First-principles data

CaGdSSe (space group P4mm, no. 99)
functional: HSE06
remark: not the ground state
net spin moment: 1.8 μ_B/atom

Se<sub>2</sub>Te<sub>6</sub>Ti<sub>5</sub> (space group C2/m, no. 12)
functional: PBEsol
net spin moment: 0.1 μ_B/atom

γ′-Ni3Al (space group Pm-3m), +2% biaxial strain in the (001) plane, other dimensions held
functional: OFR2
net spin moment: 0.2 μ_B/atom
expt.: unstrained Ni3Al (L12, Pm-3m): saturation moment per atom 0.0575 μB

AgCoF<sub>6</sub>Rh (space group P312, no. 149)
functional: HSE06
net spin moment: 0.3 μ_B/atom

S<sub>8</sub>SnTiV<sub>2</sub> (space group P2/m, no. 10)
functional: HISS
net spin moment: 0.2 μ_B/atom

BiFeO3 (space group P4mm), +3% uniaxial strain along [100]
functional: HSE06
net spin moment: 0.0 μ_B/atom
expt.: BiFeO3 (perovskite): saturation moment per atom 0.01 μB (in a saturating field, 5 K, weak ferromagnetism of canted antiferromagnet, epitaxial film, SQUID magnetometry)

CrRbSe<sub>2</sub> (space group C2/c, no. 15)
functional: r2SCAN
net spin moment: 0.0 μ_B/atom

FeSe<sub>2</sub>Tl<sub>2</sub> (space group Ibam, no. 72), on the lattice of K2FeSe2
functional: r2SCAN+rVV10
net spin moment: 0.8 μ_B/atom

Ca<sub>2</sub>O<sub>6</sub>RuSc (space group C2/m, no. 12), on the lattice of Sr2ScRuO6
functional: r2SCAN
net spin moment: 0.3 μ_B/atom

BiMn<sub>2</sub>Na<sub>3</sub>O<sub>6</sub> (space group C2/m, no. 12), at 10 GPa
functional: PBEsol+U
net spin moment: 0.0 μ_B/atom

Au<sub>4</sub>Cr (space group C2/m, no. 12)
functional: WC
net spin moment: 0.0 μ_B/atom

CrLiS<sub>2</sub> (space group C2/m, no. 12)
functional: optB88-vdW
net spin moment: 0.0 μ_B/atom

In<sub>3</sub>MnNi<sub>2</sub> (space group P4/mmm, no. 123)
functional: PBEsol
net spin moment: 0.0 μ_B/atom

Cr<sub>3</sub>Sn<sub>2</sub>Te<sub>8</sub> (space group C2/m, no. 12)
functional: HSE06
net spin moment: 0.7 μ_B/atom

MgCdCo2Ni2In2 (space group P-4m2), at 2 GPa
functional: HSE06
net spin moment: 0.4 μ_B/atom

CsMnCl3 (space group Pm-3m), -1.5% biaxial strain in the (001) plane
functional: PBEsol
net spin moment: 0.0 μ_B/atom

MnTiF<sub>6</sub> (manganese(II) hexafluorotitanate) (space group Fm-3m, no. 225)
functional: LDA
net spin moment: 0.6 μ_B/atom

SnU (space group R-3m, no. 166), +2.4% uniaxial strain along [0001], other dimensions held
functional: WC
net spin moment: 1.0 μ_B/atom

Co<sub>3</sub>Cu<sub>4</sub>Hf<sub>3</sub> (space group P3m1, no. 156)
functional: optPBE-vdW
net spin moment: 0.5 μ_B/atom

CsNiIrCl6 (space group P312)
functional: PBEsol+SOC
net spin moment: 0.2 μ_B/atom

TiNiCo2 (space group P4/mmm), at 7.5 GPa
functional: SCAN
remark: doubtful
net spin moment: 0.5 μ_B/atom

Mn3CdO4 (space group R-3m)
functional: LDA+U
net spin moment: 0.0 μ_B/atom

Cu<sub>4</sub>Ni<sub>3</sub>Rh (space group I4/mmm, no. 139), at 20 GPa
functional: LDA
net spin moment: 0.1 μ_B/atom

AuC<sub>2</sub>Fe<sub>4</sub>Ge (space group P-6m2, no. 187)
functional: HISS
net spin moment: 1.5 μ_B/atom